With r²SCAN ΔSCF on r²SCAN+rVV10 geometries, we obtain for a surface Zn atom (bonded to 3 O, and to S of the adsorbate; level with the adsorbate-free surface's top heavy atom) beside intact adsorbed EtSH on bare wurtzite ZnO(10-10) surface (coverage 0.75 per nm²) (remark: its lab check passed, but had no case like this; its calibration, in a metal, may not carry over; at best metastable, as a reacted form is lower) a core-level Zn 2p3/2 binding energy (from the vacuum level of the adsorbate-free surface, calibrated to one measured line) of 1026.44 eV.